ZnF2(110) + 1 ZnF2 unit, added Zn atom (originally bonded to 5 F) carrying 1 TMEDA (TMEDA = tetramethylethylenediamine), 1.65 nm² surface cell by r²SCAN+rVV10 => atomic charge of Zn from Bader analysis 1.35 e, total Bader charge of the ligands 0.32 e, Δz(Zn), outward positive 0.96 Å, smallest bond length linking the zinc atom to the surface 1.87 Å, remaining back-bond count of the Zn atom to the surface 2
clean GaSb(110) surface, reaction Zn (adatom) + Ga (top layer) → Zn (top layer) + Ga (adatom) (incorporation of an adatom), 1.58 nm² surface cell by r²SCAN+rVV10 (remark: includes a rearrangement of the surface) => Bader atomic charge of the Zn adatom 0.18 e
tetragonal ordered AlSb0.5As0.5 [P-4m2], Zn_i, alloy with ordered site occupancies by r²SCAN+rVV10 => QTAIM charge of the Zn atom with the defect in the +2 charge state 0.53 e, QTAIM charge of the Zn atom with the defect in the +1 charge state 0.20 e, QTAIM charge of the Zn atom with the defect in the 0 charge state -0.10 e